Simulation summary

Calculations on MgScCu2Ga2 [P-3m1, no. 164] with DFT-PBEsol yield a lowest optical phonon frequency at Γ (imaginary shown as negative) of 83.31 cm⁻¹.
Calculations on CaPt2GeSi(100) [P4/nmm, no. 129] (film thickness 12.7 Å) with rev-vdW-DF2 (remark: doubtful: it includes the strain energy of another functional's geometry) yield an E_surf of 1.0 J/m^2.
Calculations on a neutral platinum antisite on the sulfur site (next to 3 Nb) in PtNb2S4Se2 [C2/m, no. 12] (supercell size: 27 atoms) with rVV10 yield a density of states N(E) averaged over approximately EF ± 0.4 eV of 0.207 states/eV per atom.
With BEEF-vdW, we obtain for Co2Pt2Ni3(100) [C2/m, no. 12] (film thickness 12.0 Å) (remark: doubtful: it includes the strain energy of another functional's geometry) an E_surf of 2.2 J/m^2.
With DFT-PBEsol, we obtain for Ag2ClBr [I-42d, no. 122] a computed band gap Eg of 0.9 eV.
Calculations on MgCuP(10-10) [P6_3mc, no. 186] (film thickness 3.4 Å) with DFT-PBEsol (remark: doubtful) yield a work function Φ of 4.2 eV.
Calculations on a sheet of ZrS2Br2 [P-1] (1 layer) with rVV10 yield an electron affinity of 4.7 eV.
Calculations on V4InGaC2(11-20) [P-6m2, no. 187] (film thickness 7.4 Å) with r2SCAN+rVV10 yield a density of states N(E) averaged over approximately EF ± 0.2 eV of 0.681 states/eV per atom.
Calculations on Mg2Ir2Al [Immm] with optPBE-vdW yield a V/N of 17 Å³/atom.
With DFT-r2SCAN, we obtain for Nb2WTiO8(100) [Cmmm, no. 65] (film thickness 10.2 Å) a density of states N(E) averaged over approximately EF ± 0.2 eV of 0.369 states/eV per atom.
With DFT-HSE06, we obtain for SrSiBi2O8 [P-3] an effective mass of electrons of 0.41 m₀.
With DFT-PBEsol, we obtain for Y5RhAu4(110) [P4/mmm, no. 123] (film thickness 10.0 Å) a work function Φ of 3.4 eV.
Calculations on ZrAu2(100) [I4/mmm, no. 139] (film thickness 8.9 Å) with DFT-PBEsol yield a density of states N(E) averaged over approximately EF ± 0.2 eV of 0.772 states/eV per atom.
Calculations on a neutral N vacancy (site 5 of 7) in InGa7N7As [Pm] (32-atom cell, from the pure elements) with DFT-PBEsol yield a formation energy E_f of 3.0 eV.
Calculations on a nanosheet of ZnMoF6 [C2/m, no. 12] (2-layer-thick film) with DFT-r2SCAN yield an electron affinity of 6.1 eV.
Calculations on lead substituting for indium (next to 4 P) in AgIn3P2Se2 [P-4m2, no. 115] (1/12 substitution) with DFT-r2SCAN yield a lattice parameter along the a axis of 4.223 angstrom, a lattice constant c of 12.25 angstrom, an average distance from the impurity site to the 4 nearest atoms of 2.710 angstrom and a change in average atomic volume of 1.516 %.